DFT results

We ran RPBE//rev-vdW-DF2 on the reaction SiH2Cl(a) → SiHCl(a) + H(a) on RhSi(011) in the MnP structure with Si termination (axes b < a < c) (remark: not checked against measurements) and found that its energy of reaction with all species adsorbed separately is -0.14 eV.
We ran r2SCAN+rVV10 on the reaction Si-H* + SiMe3(NMe2) → Si-NMe2* + SiHMe3 (SiMe3(NMe2) = (dimethylamino)trimethylsilane) on (110)-oriented silicon terminated with one hydrogen per topmost surface atom (1.25 nm² surface unit cell) (remark: not checked against measurements) and found that its reaction energy from the separated reactants to the adsorbed products is -0.07 eV, its net reaction energy with reactants and products at infinite separation is 0.24 eV and its desorption energy E_des of the gas-phase product is 0.31 eV.
When the reaction O-H* + Hf(NMe2)4 → O-Hf(NMe2)3* + HNMe2 (Hf(NMe2)4 = tetrakis(dimethylamido)hafnium) at a full inhibitor layer of aniline (bound by aniline + OH* → C6H6N* + H2O; 2.7 per nm²) on amorphous MoO3 slab with a surface OH density of 4.1 per nm², modeling the native oxide on molybdenum (1.46 nm² surface unit cell) is calculated with HSE06-D3(BJ)//r2SCAN+rVV10 (remark: not checked against measurements; one patch of a glass that a learned potential made), the reaction energy from the separated reactants to the adsorbed products is -3.04 eV.
We ran rev-vdW-DF2//r2SCAN+rVV10 on the reaction O-Zr(C5H5)(NMe2)2* + NH3 → O-Zr(C5H5)(NH2)(NMe2)* + HNMe2 (co-reactant's ligand exchange; following O-H* + ZrCp(NMe2)3 → O-Zr(C5H5)(NMe2)2* + HNMe2; the grafted Zr is bonded to one O of the surface) on α-cristobalite SiO2(101) with 4.9 Q3 silanols (single Si-OH) per nm² (surface cell area 1.63 nm²) (remark: not checked against measurements; other bonds change too) and found that its net reaction energy including product desorption, from separated reactants to separated products is 0.24 eV, its energy of the adsorbed products relative to the separated reactants, before desorption is -0.31 eV and its desorption energy E_des (gaseous product) is 0.54 eV.